Simulation summary

harmonic transition-state theory on optB88-vdW//rev-vdW-DF2 predicts that the reaction Al(CH3CH(CH2)CH3)Cl* → Al(CH3CH(CH2)CH3)* + Cl* on Al/Cu-terminated η2-CuAl(001) (axes b < c < a) (remark: the same calculation in rev-vdW-DF2 missed its lab check on barriers) has a log10 of the forward rate constant in s⁻¹ at 200 °C of 8.2, a log10 of the forward rate constant in s⁻¹ at 300 °C of 9.0, a log10 of the forward rate constant in s⁻¹ at 400 °C of 9.6 and a log10 of the backward rate constant in site⁻¹ s⁻¹ at 300 °C and unit coverages of 9.3. harmonic transition-state theory on RPBE//rev-vdW-DF2 gives the reaction Rh(EtCp)(cod)* → Rh(EtCp)* + cod* on Rh(211) precovered with 1.1 (EtCp) per nm² (1.78 nm² cell, cod: 1,5-cyclooctadiene) (remark: an adsorbate's ring lies on the surface, and has nearly left its metal; DFT didn't follow the whole path; may be too fast, as any rise to the separated fragments isn't counted; the reactant is unbound in this method, so this means little) a log10 of the forward rate constant in s⁻¹ at 200 °C of 1.9, a log10 of the forward rate constant in s⁻¹ at 300 °C of 3.6 and a log10 of the forward rate constant in s⁻¹ at 400 °C of 4.9. harmonic transition-state theory on rev-vdW-DF2 gives the reaction SiH3N(CH3)2* → N(CH3)2* + SiH3* on Ni/Si-terminated NiSi(111) precovered with 2.6 PF3 per nm² (1.16 nm² cell) (remark: this method missed its lab check on clean surfaces' barriers; the layer rearranges into a higher form than its reference, and a lower one may exist; an adsorbed state may be short-lived; the saddle has no imaginary mode on a rigid slab; may be too fast, as any rise to the separated fragments isn't counted) a log10 of the forward rate constant in s⁻¹ at 200 °C of 10.5, a log10 of the forward rate constant in s⁻¹ at 300 °C of 11.0 and a log10 of the forward rate constant in s⁻¹ at 400 °C of 11.3. harmonic transition-state theory on rev-vdW-DF2 predicts that H transfer from adsorbed cyclo[CH2CH2CH2CHCH2CH2CHCH] to the Pt(111) surface to form adsorbed cod (cod: 1,5-cyclooctadiene) (remark: this method missed its lab check on barriers) has a log10 of the forward rate constant in s⁻¹ at 200 °C of 5.6, a log10 of the forward rate constant in s⁻¹ at 300 °C of 7.0, a log10 of the forward rate constant in s⁻¹ at 400 °C of 8.1 and a log10 of the backward rate constant in site⁻¹ s⁻¹ at 300 °C and unit coverages of 5.6. harmonic transition-state theory on r2SCAN+rVV10//rev-vdW-DF2 gives MoOF4* → MoOF3* + F* on Mo(110) already carrying 10.7 × 10¹⁴ NH/cm² (A = 1.12 nm²) (remark: the same calculation in rev-vdW-DF2 missed its lab check on clean surfaces' barriers; the barrier may be too high, as the path starts above the reactants' lowest state; the layer rearranges into a higher form than its reference, and a lower one may exist; may be too fast, as any rise to the separated fragments isn't counted) a log10 of the forward rate constant in s⁻¹ at 200 °C of 5.9, a log10 of the forward rate constant in s⁻¹ at 300 °C of 7.1, a log10 of the forward rate constant in s⁻¹ at 400 °C of 8.0 and a base-10 logarithm of the reaction probability per incident gas molecule at 300 °C, if not blocked by the layer of 0.0. harmonic transition-state theory on rev-vdW-DF2 gives the reaction SiOCH(CH3)2* → CH3CH(CH3)O* + Si* on Si/Ti-terminated C54-TiSi2(131) (axes a < b < c) (remark: this method missed its lab check on barriers) a log10 of the forward rate constant in s⁻¹ at 200 °C of 11.8, a log10 of the forward rate constant in s⁻¹ at 300 °C of 12.0, a log10 of the forward rate constant in s⁻¹ at 400 °C of 12.2 and a log10 of the backward rate constant in site⁻¹ s⁻¹ at 300 °C and unit coverages of 7.7. harmonic transition-state theory on RPBE//rev-vdW-DF2 gives HCHO(ads) → CH2(ads) + O(ads) on HfN(100) with mixed Hf/N termination a log10 of the forward rate constant in s⁻¹ at 200 °C of 4.4, a log10 of the forward rate constant in s⁻¹ at 300 °C of 6.0, a log10 of the forward rate constant in s⁻¹ at 400 °C of 7.1, a log10 of the backward rate constant in site⁻¹ s⁻¹ at 300 °C and unit coverages of 2.6 and a log10 γ at 300 °C, γ = reaction probability per gas-surface collision of 0.0. harmonic transition-state theory on RPBE//rev-vdW-DF2 gives the reaction Ru(chd)(CO)3* → Ru(cyclo[CH2CHCHCHCHCH])(CO)3* + H* on Ru/Si-terminated CsCl-type RuSi(110) (chd: 1,3-cyclohexadiene) (remark: the barrier may be too low, as DFT didn't follow the whole path; the barrier may be far too high, as the path may not begin at the reactant's lowest pose; the reactant is unbound in this method, so this means little) a log10 of the forward rate constant in s⁻¹ at 200 °C of 2.6 and a log10 of the forward rate constant in s⁻¹ at 300 °C of 4.8.